Co3 Fe5 Ni1 Pt1 (space group Amm2, no. 38), +1% biaxial strain in the (001) plane by DFT (PBEsol) → density of states within about 0.2 eV of the Fermi energy 1.057 states/eV per atom, near-EF spin polarization -38.23 %, largest on-site spin moment 2.669 Bohr magnetons, energy relative to the unstrained structure 0.975 meV per atom, mean biaxial stress (tension positive) 1.184 GPa
Hf1 Pt1 S4 (space group C2/m, no. 12) by PET-MAD-S 1.6+D3(BJ) (machine-learned potential) → bulk modulus 40 GPa
Ga3P2As (space group P3m1) by DFT (PBEsol) → Debye temperature derived from elastic moduli 395.2 K
Al1 Mo4 N6 Zr1 (space group P-3m1, no. 164) by DFT (PBEsol) → theoretical bandgap 0.00 eV